Calculated properties

- cubic Be5Fe (No. 216), uniaxial [001] strain of -1.5%: optB88-vdW+SOC N(E) within ~0.2 eV of EF 0.535 states/eV per atom, maximum local spin moment 1.234 μB, magnitude of the largest atomic orbital magnetic moment 0.092 μB
- MgPdAu6 (I4/mmm), -0.8% biaxial strain in the (001) plane: BLYP N(E) within ~0.2 eV of EF 0.290 states/eV per atom
- Sr2PdAl (R3m): DFT-LDA N(E) within ~0.2 eV of EF 0.797 states/eV per atom, average Fermi velocity 4.169 10⁵ m/s, C11 48.57 GPa, C12 40.47 GPa, C13 19.97 GPa, C33 29.54 GPa
- Ta5W2 (C2/m): SG4 N(E) within ~0.2 eV of EF 0.925 states/eV per atom